Simulation summary

compound & symmetry & system & theory & remark & γ$_{surf}$ [J m⁻²] \\
\hline
LaCu2Ge2 & I4/mmm & (100) surface, 4.2 Å film & DFT-r2SCAN & doubtful: it includes the strain energy of another functional's geometry & 1.34 \\
corundum-type In$_2$O$_3$ & - & (0001) surface plane, 4.9 Å thick film & DFT (LDA) & - & 1.52 \\
YSc2N3 & Cmcm & (001) surface, 11.7 Å film & DFT-PBEsol & doubtful: it includes the strain energy of another functional's geometry & 1.14 \\
trigonal Ti$_3$Ta$_3$Ru$_4$Cu$_2$ & P$\bar{3}$m1, no. 164 & (10$\bar{1}$0) surface plane, 3.8 Å thick film & PET-OMAD-S (machine-learned potential) & - & 2.35 \\